Task: estimate the r2SCAN+rVV10 result for the point defect S_N (site 7 of 7) in V3Zr4N7 [R3m, no. 160] (4.76% S) (remark: doubtful: the cells may be in different spin or electronic states, so their differences needn't come from the stated change).
Answer: electronic DOS in a window of about ±0.4 eV centered on the Fermi energy 0.494 states/eV per atom and total magnetization of the cell 15.85 μ_B

Task: estimate the vdW-DF2 result for the point defect Sb_S (site 1 of 2) in ScUS3 [Cmcm, no. 63] (16.7% Sb).
Answer: electronic DOS in a window of about ±0.4 eV centered on the Fermi energy 0.828 states/eV per atom, spin polarization P close to the Fermi level 67.53 %, total magnetization of the cell 4.576 μ_B and highest spin magnetic moment among all atomic sites 2.225 μ_B

Task: estimate the r2SCAN+SOC result for Ir6MoTa5 [Amm2, no. 38] (far pair).
Answer: electronic DOS in a window of about ±0.4 eV centered on the Fermi energy 0.717 states/eV per atom

Q: What does optPBE-vdW give for the neutral point defect Cu_In in InCu3Ag [P-1, no. 2] (30-atom cell)?
A: The electronic DOS in a window of about ±0.4 eV centered on the Fermi energy is 0.302 states/eV per atom.